First-principles data

formula & system & theory & remark & result \\
\hline
ClF3 on unpassivated TiN(100) & coverage 0.86 per nm², reacted: split into Cl (on Ti) and 3 × F (on Ti), 3 Cl-F bonds opened & r2SCAN+rVV10 & - & shortest bond from adsorbate Cl to surface Ti 2.29 Å; shortest bond from adsorbate F to surface Ti 1.79 Å \\
InCl3/anatase TiO2(101) adsorption system with a bare substrate & molecular adsorption, coverage 0.86 nm⁻² & r2SCAN+rVV10 & - & shortest bond from adsorbate Cl to surface Ti 2.68 Å; shortest bond from adsorbate In to surface O 2.09 Å; largest change in d(In–Cl) from the free to the adsorbed molecule 0.096 Å \\
GaCl3 on clean C54-TiSi2(001) & molecular adsorption, coverage 0.64 nm⁻² & rev-vdW-DF2 & the thin slab distorts; the surface is metastable, as it has a lower form; at best metastable, as a reacted form is lower in r2SCAN+rVV10 & shortest bond from adsorbate Cl to surface Ti 2.40 Å \\